PET-OMat-S (machine-learned potential) run on Li4MnCo3O8 (R-3m) finished: energy relative to the P2/m phase = 6.67 meV atom⁻¹
PET-MAD-S 1.6 (machine-learned potential) run on ZnPtAs₂ (R3m) finished: lowest optical phonon frequency at Γ (imaginary shown as negative) = 50.35 cm^-1